formula; space group; case; theory; remark; result; expt.
Heusler-type trimanganese silicide; -; [111] axis strained uniaxially by +1%; DFT-PBEsol; doubtful; "lattice parameter along the a axis 5.576 Å; volumetric mass density 7.392 g/cm^3; mean nearest-neighbour distance 2.408 Å; minimum first-shell distance around Mn 2.408 Å; longest Mn bond length in the first coordination shell 2.435 Å; mean transverse normal strain -0.231 %"; "unstrained Mn3Si (D0_3, Fm-3m): a = 5.72 Å; unstrained Mn3Si (low temperature form, Fm-3m): density 6.71 g/cm³ (pycnometry)"
LiSc4Ir2; R-3m; -; MACE-MPA-0 (machine-learned potential); -; compression modulus 97 GPa; -
SnO; Pnma; on the lattice of PbO; rev-vdW-DF2; -; compression modulus 17 GPa; unstrained SnO (P4/nmm): bulk modulus 35 GPa
Sb2AsTe; R-3m; -; DFT-HSE06; -; formation enthalpy 0.1 eV atom⁻¹; -
MnFe5CoGe; P2/m; biaxially strained by +3% in the (100) plane; DFT-HSE06; -; "density of states N(E) averaged over approximately EF ± 0.4 eV 0.366 states/eV per atom; spin polarisation of the electronic states near the Fermi level -42.29 %; largest single-site spin moment (m_max) 3.756 Bohr magnetons"; -
Ba3Pd2Ag2; Immm; -; DFT (LDA); -; density of states N(E) averaged over approximately EF ± 0.2 eV 0.475 states/eV per atom; -
Ag4Cd2SiGeSe4Te4; C2; -; DFT-PBEsol; doubtful: the gap is so narrow that the bands may be inverted; electron band mass 0.05 m₀; -
UBiTe; P4/nmm; biaxially strained by +1% in the (001) plane; PET-OMat-S (machine-learned potential); -; "E_strained − E_unstrained 2.294 meV/atom; average in-plane stress (tensile positive) 1.175 GPa"; -
BaLaNSe; Pca21; -; GW (G0W0@PBEsol); -; theoretical band gap 1.7 eV; -
Na2H4InO4F; P4/nmm; -; DD-RSH-CAM; -; theoretical band gap 8.4 eV; -
LaIrSi2; Cmcm; -; DFT-PBEsol; -; "density of states N(E) averaged over approximately EF ± 0.2 eV 0.550 states/eV per atom; GH 53.90 GPa; VRH Young's modulus 142.5 GPa; Hill-averaged Poisson ratio 0.322; polycrystalline P-wave velocity 4.921 km/s; transverse elastic wave velocity in the polycrystal 2.524 km/s"; -
LaCuSbS; R-3m; -; DFT-r2SCAN; -; density of states N(E) averaged over approximately EF ± 0.2 eV 0.419 states/eV per atom; -
Zr3Cu4SiGe; P-6; -; SCAN; doubtful: it includes the strain energy of another functional's geometry; formation enthalpy -0.6 eV atom⁻¹; -
MnFeCo3Ni3; P4mm; biaxially strained by +1.2% in the (001) plane; SCAN; -; theoretical band gap 0.0 eV; -
NaTlIn2Cl4; P2/m; -; DFT-HSE06; doubtful: it includes the strain energy of another functional's geometry; formation enthalpy -1.1 eV atom⁻¹; -
La4IrSeS2; P2/m; [001] axis strained uniaxially by +2.4%; mTASK; -; density of states N(E) averaged over approximately EF ± 0.2 eV 0.487 states/eV per atom; -
VNi7Ge2; I4/mmm; -; MACE-MPA-0 (machine-learned potential); -; softest optical mode frequency at q = 0 (negative if unstable) 95.66 cm-1; -
CoSnAl2; Cmcm; -; DFT-PBEsol; -; compression modulus 114 GPa; -
V11Fe; Immm; -; DFT-HSE06; doubtful: it relaxed to a cell whose proportions differ from the given one's by over 8%; density of states N(E) averaged over approximately EF ± 0.4 eV 0.917 states/eV per atom; -
HfTa4CN4; R3m; -; DFT-PBEsol; doubtful; cell parameter along the c axis 38.07 Å; -
NbZn2; I4/mmm; -; DFT-PBEsol; -; "density of states N(E) averaged over approximately EF ± 0.2 eV 0.301 states/eV per atom; mean carrier speed at the Fermi energy 6.707 10⁵ m/s; GH 67.75 GPa; VRH Young's modulus 175.1 GPa; Hill-averaged Poisson ratio 0.292; polycrystalline P-wave velocity 5.264 km/s"; -
Rb2UBr6; Fm-3m; (001) in-plane biaxial strain of +4.5%, no out-of-plane cell relaxation; PET-OMat-S (machine-learned potential); -; "E_strained − E_unstrained 7.544 meV/atom; average in-plane stress (tensile positive) 0.594 GPa"; -
PdPt5; C2/m; -; DFT-r2SCAN; -; V/N 15 Å³ per atom; -
SrCuSeF; P4/nmm; biaxially strained by +1.5% in the (001) plane; DFT (LDA); -; electron band mass 0.22 m₀; -